Computed values

crystal & space group & case & experimental value & functional & formation energy from the elements [eV per atom] \\
\hline
HfTa9Nb2C6 & P31m & - & - & r²SCAN & -0.68 \\
LiNb$_{3}$O$_{8}$ & P2$_{1}$/c & - & - & r²SCANh & -2.88 \\
Cs$_{2}$OTe$_{2}$ & Cc & - & - & r²SCAN+rVV10 & -1.09 \\
Pb$_{2}$Cd$_{3}$O$_{7}$ & Cmc2$_{1}$ & - & - & r²SCAN & -1.12 \\
HgAu2O4 & I41/a & - & - & r²SCAN+rVV10 & -0.34 \\
CaO & Cmmm & - & CaO (Fm-3m): formation enthalpy -635.09 kJ/mol & HSE06 & -2.87 \\
LiBaSb & P6$_{3}$/mmc & - & - & r²SCAN+rVV10 & -1.15 \\
Ru & Im-3m & no spin & - & r²SCAN+rVV10 & 0.67 \\
Ca$_{2}$CdO$_{2}$Cl$_{2}$ & C2/m & - & - & HSE06 & -2.27 \\
K$_{6}$NiC$_{8}$ & I4/mmm & - & - & r²SCAN+rVV10 & 0.29 \\
InAlN2 & Pna21 & - & - & r²SCAN+rVV10 & -0.90 \\
CaTc$_{2}$Ge$_{2}$ & I4/mmm & - & - & r²SCAN & -0.34 \\
Li$_{3}$TaSb$_{8}$O$_{16}$ & C222 & - & - & r²SCAN+rVV10 & -1.80 \\
KBaInTe2 & R3m & - & - & r²SCAN & -1.23 \\
V$_{6}$PtZn & Pm$\bar{3}$ & - & - & r²SCAN & -0.27 \\
Sr2Ca2Dy2NiAl2O11 & C2/m & - & - & r²SCAN & -3.19 \\
YTiTaO6 & P-3 & - & - & r²SCANh & -3.48 \\
Th$_{4}$C$_{3}$ & Pm$\bar{3}$m & no spin & ThC0.75 (alloy, Fm-3m): formation enthalpy -16.6 kcal/mol (298 K, oxygen bomb calorimetry) & r²SCAN & -0.32 \\
HoNbO$_{3}$ & Ima2 & - & - & r²SCAN & -3.35 \\
La$_{2}$ScAlO$_{6}$ & P2$_{1}$/c & - & - & HSE06 & -3.54 \\
SiO(SO3) & Pnma & - & - & r²SCAN+rVV10 & -1.97 \\
ZrOS & P2$_{1}$3 & - & - & HSE06 & -2.70 \\
Sm$_{3}$Cu$_{2}$O$_{6}$ & I4/mmm & - & - & r²SCAN & -2.72 \\
InSbS & Pnma & - & - & r²SCAN+rVV10 & -0.49 \\